Calculated properties

- CH<sub>3</sub>C(CH<sub>2</sub>)NC(CH<sub>3</sub>)NC(CH<sub>2</sub>)CH<sub>3</sub>* on the Ni-terminated δ-Ni<sub>2</sub>Si(100) surface (axes b < a < c): r²SCAN+rVV10//rev-vdW-DF2 (remark: the same calculation in rev-vdW-DF2 missed its lab check) formation energy (against CH4(g), NH3(g) and H2(g)) 7.04 eV
- beta-Si<sub>3</sub>N<sub>4</sub>, Si-site Zn, charge -1, spin 1/2, about Cs symmetry, nucleus: Si with 4 N at 1.73 to 1.74 Å, 3.33 Å from the atom with the most spin, mean of 2 alike: r²SCAN on HSE06 geometries (remark: the isotropic part lacks core polarization) isotropic ²⁹Si hyperfine coupling a 3.46 MHz, axial ²⁹Si hyperfine coupling b (A∥ = a + 2b) -0.47 MHz
- fragmentation of gaseous La(SH)<sub>2</sub> into La(SH) and SH⁻ upon electron capture: ωB97M-V//ωB97X-D3(BJ) (remark: not checked against measurements; spin-contaminated) thermochemical threshold energy at 0 K 1.45 eV
- a free-standing (100) film of 8 cation layers cut from tetragonal (P42/nmc) ZrO2, indexed on a 3.6 × 3.6 × 5.2 Å cell, at +3% biaxial strain, bare: r²SCAN+rVV10 (remark: not checked against measurements; the film left that phase as it relaxed, and what it became depends on the search) effective coordination number in cation layer 1 (counted from the surface, mean of both faces) 5.3, effective coordination number in cation layer 2 (counted from the surface, mean of both faces) 6.2, effective coordination number in cation layer 3 (counted from the surface, mean of both faces) 5.9, effective coordination number in cation layer 4 (counted from the surface, mean of both faces) 6.0
- freestanding (-111)-oriented monoclinic Hf<sub>0.5</sub>Zr<sub>0.5</sub>O<sub>2</sub> (P21/c) thin film with a thickness of 5 cation layers, alternating Hf/Zr planes, under -3% in-plane biaxial strain, no adsorbates: r²SCAN+rVV10 (remark: not checked against measurements) mean bond length of O bound to 2 cations (at the face with the lower vacuum level) 1.96 Å, mean Bader charge of O bound to 2 cations (at the face with the lower vacuum level) -1.21 e, mean bond length of O bound to 3 cations (at the face with the lower vacuum level) 2.11 Å, mean Bader charge of O bound to 3 cations (at the face with the lower vacuum level) -1.32 e, mean bond length of O bound to 4 cations (at the face with the lower vacuum level) 2.16 Å, mean Bader charge of O bound to 4 cations (at the face with the lower vacuum level) -1.35 e
- chlorine-terminated m-HfO<sub>2</sub>(-111) with a Cl surface density of 9.2 nm⁻², ligand transfer Cl* + Al(CH3)3 → CH3* + AlCl(CH3)2, which hands CH3 to a top Hf atom (originally bonded to 4 O and 3 Cl), 1.31 nm² slab cell: r²SCAN+rVV10 (remark: includes the strain of a crowded layer) zero-point correction to the activation barrier (from the adsorbed state) 0.07 eV, zero-point correction to the transition-state energy (relative to the separated reactants) 0.11 eV, zero-point correction to the adsorption energy before reaction 0.04 eV
- SiH<sub>3</sub>SiHSiH<sub>3</sub>* → SiH<sub>3</sub>SiH* + SiH<sub>3</sub>* on the Si-terminated ZrSi<sub>2</sub>(021) surface (c < a < b): harmonic transition-state theory on optB88-vdW//rev-vdW-DF2 (remark: the same calculation in rev-vdW-DF2 missed its lab check on barriers; a bond is so stretched that an adsorbate may be little more than its pieces; an earlier saddle may be higher) log10 of the backward rate constant in s⁻¹ (300 °C, per site at unit coverages) 2.2
- the gas-phase ligand exchange WF6 + Si2H6 → WHF5 + SiH3SiH2F: transition-state theory with Eckart tunneling on ωB97M-V//ωB97X-D3(BJ) (remark: not checked against measurements) log10 of the rate constant in cm³ molecule⁻¹ s⁻¹ (100 °C, high-pressure limit) -29.8, log10 of the rate constant in cm³ molecule⁻¹ s⁻¹ (200 °C, high-pressure limit) -26.5, log10 of the rate constant in cm³ molecule⁻¹ s⁻¹ (300 °C, high-pressure limit) -24.3, log10 of the rate constant in cm³ molecule⁻¹ s⁻¹ (400 °C, high-pressure limit) -22.7
- the reaction SiCl2SiCl3* → SiCl3* + SiCl2* on Si-terminated tetragonal MoSi2(112) precovered with 7.3 N per nm², 1.24 nm² cell: rev-vdW-DF2 (remark: this method missed its lab check on clean surfaces' barriers; the layer has a lower arrangement that the search missed; the surface itself rearranges; may include a further rebuilding of the surface; a lower path, on which other bonds change too, may exist; the clean surface's value is doubtful) energy of the transition state less that on the clean surface, both relative to the gas 1.13 eV
- wurtzite ZnO(10-10) (initially clean) at a coverage of 6.0 HCl/nm², reaction HCl(g) → HCl(surface, split or whole), 1.34 nm² slab cell: RPBE//r²SCAN+rVV10 (remark: not checked against measurements) mean reaction energy (from zero up to this coverage) -1.37 eV, mean reaction energy (from 4.5 per nm² up to this coverage) -0.52 eV
- one Au atom on free-standing monolayer 1H-WS2 with a vacancy of one W and all its six S neighbours, where it lands: r²SCAN+rVV10 (remark: this method missed its lab check) distance from the sheet's mid-plane 0.00 Å
- bare beta-Ga<sub>2</sub>O<sub>3</sub>(010), reaction Ga* + ZrCl4(g) → [1 Zr in Ga's place, with 1 Cl adsorbed]* + GaCl3(g) at a top Ga atom (originally bonded to 3 O), 1.37 nm² slab cell: r²SCAN+rVV10 (remark: not checked against measurements; the surface is metastable, as it has a lower form) reaction energy of the conversion -2.17 eV
- Ge, Sb-vacancy pair (Sb<sub>Ge</sub>–V<sub>Ge</sub>), net spin moment: 1 μB for charge -2, 0 μB for charge -3: HISS (remark: this method missed its lab check) transition level above valence band (-2/-3) 0.75 eV, transition level below conduction band (-2/-3) 0.31 eV
- clean Si(001)-(2×1), reaction GeH4(g) → GeH3* + H* (dissociative adsorption) at the two atoms of one dimer (bare Ge and bare Ge), in-plane supercell area 2.36 nm²: transition-state theory on r²SCAN+rVV10 (remark: this method missed its lab check on barriers) log10 of the rate of crossing the barrier in s⁻¹ (from the gas at 1 Torr, per free site, 400 °C) 1.6, log10 of the rate of crossing the barrier in s⁻¹ (from the gas at 1 Torr, per free site, 600 °C) 2.0, log10 of the rate of crossing the barrier in s⁻¹ (from the gas at 1 Torr, per free site, 800 °C) 2.3, log10 of the rate of crossing the barrier in s⁻¹ (from the gas at 1 Torr, per free site, 1000 °C) 2.5, log10 of the rate constant of crossing the barrier in s⁻¹ (from the adsorbed state, 400 °C) 8.1, log10 of the rate constant of crossing the barrier in s⁻¹ (from the adsorbed state, 600 °C) 9.1
- amorphous In-Ga-Zn-O (In:Ga:Zn = 3:1:2), Zn atom (bonded to 4 O; 3.95 Å from the defect) at an O vacancy holding one H (charge +1; as H on metal; the missing O was bonded to 1 In, 1 Ga and 2 Zn; nearest metals Zn at 2.0 Å, Zn at 2.0 Å, In at 2.5 Å, Ga at 2.9 Å and Ga at 3.2 Å): LAK on r²SCAN geometries (remark: such values missed their lab check; a learned potential made the glass) quadrupole coupling C_Q of ⁶⁷Zn 27.6 MHz
- low-density a-InGaZnO<sub>4</sub> (ρ = 5.24 g/cm³), In atom (neighbours O at 2.01, 2.05 and 2.08 Å; nearest metal In at 3.11 Å; 1.6 Å from the defect) at an O vacancy (charge +1; the missing O was bonded to 3 In and 1 Zn; nearest metals In at 1.6 Å, In at 2.0 Å, In at 2.8 Å, Zn at 2.8 Å and Zn at 3.3 Å): LAK on r²SCAN geometries (remark: a learned potential made the glass; this form is never the stable one in HSE06) net s spin on the atom (in its PAW sphere) 0.047 electrons, net p spin on the atom (in its PAW sphere) 0.071 electrons, net d spin on the atom (in its PAW sphere) 0.012 electrons
- SiO<sub>2</sub>/Si(001) stack compressed biaxially by 1.5%, Si atom (bonded to 4 Si at 2.31 to 2.34 Å; 4.4 Å from the defect's centre; 7.7 Å into the Si from the interface) at interstitial H (charge -1; 9.0 Å into the Si from the interface) in a stack: HSE06 ΔSCF (remark: atoms' shifts narrowly missed their lab check; one small model of the interface; the frozen core made Si's shifts 12% too large in test molecules) core-level Si 2p binding-energy shift (relative to the same atom without the defect) -0.32 eV
- single adatom of Cu on the W(110) substrate capped with one pseudomorphic Nb layer: r²SCAN+rVV10 (remark: this method missed its lab check on metal adatoms; the added element's arrangement is assumed) adsorption energy from the free atom (negative if bound) -3.785 eV
- H diffusion from a deeper to a shallower site at Al/Ir-terminated IrAl(110), weakest-bound H_ads of 5 per cell (9.8 atoms nm⁻²), starting 2.15–4.3 Å below the surface and ending in the first 2.15 Å below it, both at minimum-energy sites, coadsorbates staying on the surface: RPBE on rescaled rev-vdW-DF2 geometries (remark: not checked against measurements) overall barrier (without zero-point energy) 0.27 eV
- ceria (CeO<sub>2</sub>) (Fm-3m), Ce-site Ge: DD-RSH-CAM (remark: this charge state isn't settled) distance from the Ge atom to its nearest neighbour, O (charge 0) 1.80 Å, displacement of the Ge atom from the lattice site (charge 0) 0.00 Å, distance from the Ge atom to its nearest neighbour, O (charge -2) 2.14 Å, displacement of the Ge atom from the lattice site (charge -2) 0.44 Å
- bond-breaking step that turns adsorbed CH<sub>3</sub>CHCHC into adsorbed CH<sub>2</sub>CHCHC plus hydrogen adatom on Al/Rh-terminated RhAl(110): optB88-vdW//rev-vdW-DF2 (remark: not checked against measurements) reaction energy (each species adsorbed separately) 0.16 eV
- bare Mo(110), tricarbonyl(cycloheptatriene)molybdenum adsorbed on a full inhibitor layer of 3-hexyne (bound by hexyne → C6H9* + ½ H2; 3.3 per nm²), 1.54 nm² cell: transition-state theory on rev-vdW-DF2//r²SCAN+rVV10 (remark: not checked against measurements; with estimated vibrations) log10 of the rate constant of molecular desorption in s⁻¹ (150 °C) 12.3
- aqueous cleavage of the Si-O bond of Si(OH)3-OH by HF with acetic acid, associative route in 1 M pre-associated etchant with 3 extra explicit solvent waters: PBE0-D3(BJ)/SMD//B3LYP-D4 (remark: this method missed its lab check; in ωB97M-V/SMD it lies below a neighboring minimum, so is no barrier from that side) Gibbs energy of the second transition state relative to the separated reactants (H transfer, 25 °C) 26.4 kJ/mol
- gas-phase dissociation InMe(NHMe) → In(NHMe) + CH3: r²SCAN-D4//ωB97X-D3(BJ) (remark: not checked against measurements) bond dissociation energy at 0 K 0.78 eV
- Ru adatom on free-standing 1H-phase MoS<sub>2</sub> monolayer under 2% biaxial tension with a top-face and a bottom-face S vacancy placed as close as possible: rev-vdW-DF2 on r²SCAN+rVV10 geometries (remark: not checked against measurements; assumes that the spin changes freely; leaving the opening costs more) barrier to pass through the sheet from where it lands 1.28 eV
- gas-phase dissociation AlCl2(dmp)⁺ → AlCl(dmp)⁺ + Cl, dmp: 3-dimethylaminopropyl: ωB97M-V//ωB97X-D3(BJ) (remark: not checked against measurements) dissociation energy at 0 K 2.28 eV
- S incorporated interstitially just under the mixed Ni–Si termination of NiSi(111), axes b < a < c, 1.3 S atoms/nm², most stable site 2.15 to 4.3 Å deep: rev-vdW-DF2 (remark: a host atom moved far off its site; metastable, as a structure with a displaced host atom lies over 1 eV lower) largest displacement of a host atom 1.37 Å, strain energy of the host lattice 3.71 eV
- fluorite-type NiSi<sub>2</sub>, Ni-site Sn: DFT-PBEsol (remark: not checked against measurements) relaxation volume 26.2 Å³, slope of the formation energy with tensile biaxial strain in the (001) plane -150 meV/%, slope of the formation energy with tensile strain under uniaxial stress along [100] -44 meV/%
- the gas-phase reaction AlH2(dmap) → AlH(CH3N(CH3)CH2CH(CH2)O) + H2, dmap: 1-dimethylamino-2-propoxide: ωB97M-V//PBE0-D3(BJ) (remark: not checked against measurements) reaction enthalpy at 298 K 131.6 kJ/mol
- substitutional La on the W site in freestanding 2H-WS<sub>2</sub> monolayer: DFT-HSE06 (remark: the spin is unsure; such sites, shapes and spins missed their lab check) net spin moment (charge +1) 2 μB, net spin moment (charge 0) 1 μB
- gas-phase dissociative ionization e⁻ + B(OMe)2 → B(OMe) + OCH3⁺ (rearranged) + 2 e⁻: PBE0-D3(BJ)//ωB97X-D3(BJ) (remark: not checked against measurements) thermochemical threshold energy at 0 K 11.09 eV
- the gas-phase dissociation Se(OH)(OEt) → Se(OEt) + OH: r²SCAN-D4//ωB97X-D3(BJ) (remark: not checked against measurements) bond dissociation energy at 0 K 2.78 eV